DFT results

* triclinic C₆H₂₃N₃NiO₇Te [No. 2]: PBEsol+SOC me* 3.05 mₑ
* hexagonal Ti₆IrGa₂ [No. 189]: r2SCAN cell volume per atom 16 Å^3/atom
* tetragonal CoPt₅Si₃ [No. 119]: r2SCAN cell volume per atom 15 Å^3/atom
* tetragonal W₂MoGa₂ [No. 127]: r2SCAN computed bandgap energy 0.0 eV
* triclinic ordered Cu₂Si₀.₅Ge₀.₅S₃ [No. 1]: HSE06 computed bandgap energy 1.6 eV
* triclinic PPbF₇ [No. 2]: r²SCAN+rVV10 (remark: doubtful) harmonic mean of the directional hole effective masses 3.533 mₑ
* triclinic MoSeTe [No. 1]: r²SCAN+D3(BJ) (remark: doubtful: it includes the strain energy of another functional's geometry) enthalpy of formation -0.4 eV/atom
* TlNiAlF6 [P312], +1.2% biaxial strain in the (0001) plane: PBEsol+U cell volume per atom 15 Å^3/atom
* monoclinic SrMgBi₄O₈ [No. 8]: HSE06+D3 computed bandgap energy 3.0 eV
* triclinic ordered Al₀.₅Ga₀.₅PTe₂Se₂ [No. 1], +1% uniaxial strain along [100], other dimensions held: GLLB-SC me* 0.67 mₑ
* tetragonal CdHfF₆ [No. 123], -2.25% biaxial strain in the (001) plane: HLE17 refractive index at 193 nm 1.608, k (193 nm) 0.024
* orthorhombic ordered PbSe₀.₅S₁.₅ [No. 26]: PBEsol cell volume per atom 24 Å^3/atom
* tetragonal CrFe₂Ni₅ [No. 139]: PBEsol+SOC (remark: doubtful) magnetic moment per atom 0.6 Bohr magnetons per atom
* cubic Pt₇Al [No. 225], +2% uniaxial strain along [111]: MACE-MPA-0 (machine-learned potential) elastic strain energy 4.559 meV/atom, tension-positive uniaxial stress 4.706 GPa
* rhombohedral Ta₈Co₃NiAl₁₂ [No. 166], at 7.5 GPa: r2SCAN volumetric strain -3.658 %
* orthorhombic Ir₃CuZn₄ [No. 63]: r2SCAN cell volume per atom 13 Å^3/atom